DFT-r2SCAN predicts that CoMoPt2 (space group P-1, #2) has an E_f of -0.3 eV/atom.